DFT results

Q: What does HISS give for the (010) surface of TaWMo2 (space group Imm2, no. 44) (4.5 Å film)?
A: The E_vac − EF is 4.6 eV.

Task: estimate the MS-B86bl result for the (0001) surface of Sc4Co2Au (space group R-3m, no. 166) (14.2 Å film) (remark: doubtful: it includes the strain energy of another functional's geometry).
Answer: surface energy γ 1.1 J m-2

Task: estimate the DFT-HSE06 result for Pd substituting for Pt (Pd_Pt) (site 1 of 2) in FePt3 (space group P4/mmm, no. 123) (1 in 24) (remark: doubtful: it includes the strain energy of another functional's geometry).
Answer: substitutional energy 0.2 eV

Q: What does HSEsol give for Li substituting for Ni (Li_Ni) in B20 NiSi (1 in 16)?
A: The average DOS within approximately ±0.4 eV of the Fermi level is 0.261 states/eV per atom.

Q: What does DFT (LDA) give for the (11-20) surface of InVSe2 (space group P-6m2) (9.8 Å film) (remark: doubtful: it includes the strain energy of another functional's geometry)?
A: The surface energy γ is 0.9 J m-2.

Task: estimate the DFT-PBEsol result for Mn substituting for Fe (Mn_Fe) in RuFeP2 (space group Pmc21, no. 26) (1 in 8).
Answer: average DOS within approximately ±0.4 eV of the Fermi level 0.462 states/eV per atom, spin polarisation near the Fermi level -11.76 %, net μ_spin per cell 1.83 Bohr magnetons and largest local magnetic moment (spin contribution) 0.533 Bohr magnetons

Q: What does HSE12s give for the (10-10) surface of Y3PtIn3Sn2 (space group P-62m, no. 189) (19.5 Å film)?
A: The E_vac − EF is 3.4 eV.

Task: estimate the rVV10 result for UPt5 (space group F-43m, no. 216) (remark: doubtful).
Answer: formation enthalpy -0.6 eV per atom

Q: What does DFT-PBEsol give for a (110) film of RhZn (about 10 Å thick, with Ag for the outermost Rh)?
A: The E_vac − EF is 4.8 eV.

Q: What does DFT-r2SCAN give for BaSrAg2AsSb (space group Imm2, no. 44)?
A: The density is 6.208 g/cm³, the average distance from each atom to its closest neighbor is 2.952 angstrom, the lattice parameter a is 4.710 angstrom, the unit-cell parameter b is 17.74 angstrom, the c-axis length is 8.163 angstrom and the average nearest-neighbor distance around Ba (CN = 12) is 3.517 angstrom.

Task: estimate the DFT-r2SCAN result for WHg2TlF6 (space group Immm, no. 71).
Answer: lattice parameter a 5.991 angstrom, unit-cell parameter b 7.553 angstrom, c-axis length 9.608 angstrom, density 6.901 g/cm³, average distance from each atom to its closest neighbor 2.252 angstrom and minimum interatomic distance 1.893 angstrom

Task: estimate the MACE-MPA-0 (machine-learned potential) result for Sr3Ca3HfO8 (space group C2/m, no. 12).
Answer: shear modulus (VRH average) 59.05 GPa, polycrystalline Young's modulus (Hill) 145.8 GPa, Γ-point frequency of the computational cell's topmost phonon branch 571.3 cm⁻¹, formation energy referenced to the Fm-3m phases of Sr6HfO8 and Ca6HfO8 29.06 meV/atom, Poisson's ratio (Voigt–Reuss–Hill average) 0.235 and longitudinal acoustic velocity (polycrystalline average) 6.027 km/s

Task: estimate the r2SCAN+D4 result for the (11-20) surface of NiAs-type AlP (space group P63/mmc) (5.4 Å film).
Answer: E_vac − EF 5.7 eV

Q: What does DFT-PBEsol give for Ni2Co5Ru3 (space group Amm2, no. 38)?
A: The average nearest-neighbor distance around Co (CN = 12) is 2.510 angstrom.

Q: What does DFT-PBEsol give for TiAgAl2 (space group P4/mmm, no. 123)?
A: The average DOS within approximately ±0.4 eV of the Fermi level is 0.518 states/eV per atom.

Q: What does DFT (LDA) give for a neutral Zn-on-Ti antisite (next to 3 N) in Ti3ZnCN (space group P-3m1) (48-atom cell, from the pure elements) (remark: doubtful: it includes the strain energy of another functional's geometry)?
A: The formation energy is 2.5 eV.

Task: estimate the N12-SX result for Hf2ZrPt2Se10 (space group Cm, no. 8).
Answer: computed band gap 1.2 eV

Task: estimate the DFT-PBEsol result for Ta5GaSi2 (space group I4/mcm, no. 140).
Answer: average DOS within approximately ±0.4 eV of the Fermi level 0.289 states/eV per atom

Q: What does MACE-MPA-0 (machine-learned potential) give for CrFeCo2 (space group I-4m2)?
A: The bulk modulus is 170 GPa.

Task: estimate the MACE-MPA-0 (machine-learned potential) result for Ta3Te5Se (space group Cm, no. 8) (remark: doubtful: it includes the strain energy of another functional's geometry).
Answer: formation enthalpy -0.5 eV per atom

Task: estimate the DFT-HSE06 result for Lu substituting for Sr (Lu_Sr) in Sr2Cu3O5 (space group Cmmm, no. 65) (1 in 8) (remark: doubtful: it includes the strain energy of another functional's geometry).
Answer: substitutional energy -2.2 eV

Q: What does rMS-RPBEl give for Hg substituting for Al (site 3 of 4) in GaAl2N2As (space group P3m1) (1 in 16)?
A: The average DOS within approximately ±0.4 eV of the Fermi level is 0.077 states/eV per atom.

Q: What does DFT-HSE06 give for CaAgF4 (space group C2/c)?
A: The computed largest energy gap near the Fermi level is 4.554 eV and the computed HOMO-LUMO gap is 0.000 eV.

Q: What does DFT-PBEsol give for vanadium substituting for Mn (next to 8 Al and 4 Mn) in Mn5Al8 (space group R3m, no. 160) (1 in 10)?
A: The lattice parameter a is 12.54 angstrom, the c-axis length is 7.664 angstrom, the doped-site bond distance d_avg, averaged over the 12 nearest neighbours is 2.658 angstrom and the change in cell volume per atom is 1.489 %.

Task: estimate the DFT-r2SCAN result for Ni substituting for Co in Ta2CoSi2 (space group C2/m) (1 in 6).
Answer: average DOS within approximately ±0.4 eV of the Fermi level 0.449 states/eV per atom

Task: estimate the BEEF-vdW result for the (110) surface of Pd4NiAl5 (space group P4/mmm) (6.3 Å film).
Answer: average DOS within approximately ±0.2 eV of the Fermi level 0.424 states/eV per atom

Q: What does DFT-r2SCAN give for Nb2WSi4Ge2 (space group C2, no. 5)?
A: The average DOS within approximately ±0.4 eV of the Fermi level is 0.296 states/eV per atom, the shear modulus (VRH average) is 147.0 GPa, the polycrystalline Young's modulus (Hill) is 349.4 GPa, the formation energy referenced to the C222 phases of Nb2WSi6 and Nb2WGe6 is 20.36 meV/atom, the Poisson's ratio (Voigt–Reuss–Hill average) is 0.189 and the longitudinal acoustic velocity (polycrystalline average) is 6.966 km/s.

Q: What does DFT-HSE06 give for a neutral Ga-on-As antisite in Ba2GaAsP (space group Pmmn) (30-atom cell, from the pure elements) (remark: doubtful: it includes the strain energy of another functional's geometry)?
A: The formation energy is 2.4 eV.

Q: What does r2SCAN+rVV10+SOC give for a neutral Pt-on-Se antisite (Pt_Se) (next to 2 Sn and 1 Ti) in TiSn2PtSe8 (space group P2/m, no. 10) (24-atom cell)?
A: The average DOS within approximately ±0.4 eV of the Fermi level is 0.152 states/eV per atom.

Q: What does DFT-PBEsol give for Fe2Ir (space group Cmcm) (remark: not the ground state; doubtful)?
A: The average DOS within approximately ±0.2 eV of the Fermi level is 1.165 states/eV per atom, the shear modulus (VRH average) is 169.3 GPa, the polycrystalline Young's modulus (Hill) is 401.3 GPa, the largest local magnetic moment (spin contribution) is 0.969 Bohr magnetons, the Poisson's ratio (Voigt–Reuss–Hill average) is 0.185 and the longitudinal acoustic velocity (polycrystalline average) is 5.467 km/s.

Task: estimate the DFT-r2SCAN result for the (101) surface of Hf5Rh4Zn (space group P4/mmm, no. 123) (12.9 Å film).
Answer: average distance from each atom to its closest neighbor 2.728 angstrom, slab thickness d between the centres of the outermost atoms 11.78 angstrom and minimum interatomic distance 2.606 angstrom

Q: What does DFT-r2SCAN give for the (101) surface of Mg5Y (space group P4/mmm, no. 123) (16.7 Å film)?
A: The surface energy γ is 1.0 J m-2.